DFT results

Q: What does r2SCAN give for NaAuS4O14 (space group P21/c)?
A: The elastic constant (C44) is 7.3 GPa, the elastic constant (C55) is 19.2 GPa, the elastic constant (C66) is 8.0 GPa, the elastic constant (C15) is -9.7 GPa, the elastic constant (C25) is 1.8 GPa and the elastic constant (C35) is -8.4 GPa.

Task: estimate the r2SCAN result for HfRhPt (space group #194).
Answer: elastic constant (C11) 323 GPa, elastic constant (C12) 218 GPa, elastic constant (C13) 130 GPa, elastic constant (C33) 387 GPa and elastic constant (C44) 18.3 GPa

Q: What does r2SCAN give for Ca₃ZrNb₂N₆ (space group #12)?
A: The elastic constant (C44) is 134 GPa, the elastic constant (C55) is 133 GPa, the elastic constant (C66) is 153 GPa, the elastic constant (C15) is -13.9 GPa, the elastic constant (C25) is 13.0 GPa and the elastic constant (C35) is 0.3 GPa.

Q: What does r2SCAN+U give for V₃O₂F₅ (space group #71)?
A: The elastic constant (C44) is 7.7 GPa, the elastic constant (C55) is 5.2 GPa and the elastic constant (C66) is 37.8 GPa.

Q: What does r2SCAN give for RuAsTe (space group #14)?
A: The elastic constant (C44) is 85.9 GPa, the elastic constant (C55) is 79.5 GPa, the elastic constant (C66) is 104 GPa, the elastic constant (C15) is 6.5 GPa, the elastic constant (C25) is -14.7 GPa and the elastic constant (C35) is -22.4 GPa.

Q: What does r2SCAN give for Ti₃Te₂Se₂ (space group #12)?
A: The elastic constant (C11) is 98.0 GPa, the elastic constant (C12) is 33.8 GPa, the elastic constant (C13) is 26.1 GPa, the elastic constant (C22) is 111 GPa, the elastic constant (C23) is 27.4 GPa and the elastic constant (C33) is 98.1 GPa.

Task: estimate the r2SCAN result for Ta5AlB2 (space group I4/mcm).
Answer: elastic constant (C11) 446 GPa, elastic constant (C12) 118 GPa, elastic constant (C13) 135 GPa, elastic constant (C33) 395 GPa, elastic constant (C44) 167 GPa and elastic constant (C66) 147 GPa

Task: estimate the r2SCAN result for YCu₃Si₂ (space group #12).
Answer: elastic constant (C46) 1.5 GPa